Calculated properties

| crystal | method | maximum principal long-wavelength index of refraction | effective single-oscillator energy [eV] |
|---|---|---|---|
| wurtzite beryllium sulfide | r2SCAN+rVV10 with the gap of HSE06, with independent particles | 2.24 | 8.7 |